Calculated properties

MgCo8CdB8 (space group Pmmn)
functional: DFT (r2SCAN)
net magnetic moment: 0.00 μB per atom

AlBiBa2O6 (space group R-3m)
functional: DFT (r2SCAN)
net magnetic moment: 0.00 μB per atom